Simulation summary

Task: estimate the LAK on r2SCAN geometries result for a Zn atom (bonded to 5 O at 1.88 to 2.47 Å) in amorphous InGaZnO₄ generated with a cooling rate of 3 K/ps (quenched, defect-free, sample ID 3) (remark: such values missed their lab check; a learned potential made the glass).
Answer: quadrupole coupling C_Q of ⁶⁷Zn -27.3 MHz